r²SCAN predicts that substitutional Be on the C site in 4H-carborundum (4H polytype, -2 charge state, C site with 4 Si neighbors at 1.89 Å) (remark: such values missed their lab check; metastable, as the same atoms form a lower defect) has an initial-state C 1s core-level binding-energy shift relative to the perfect crystal, averaged over 9 atoms 3.1 Å from the defect center of -0.91 eV and an initial-state shift in C 1s core-electron binding energy (ΔCEBE) from its perfect-crystal value, for a single atom 3.2 Å from the defect center of -0.89 eV.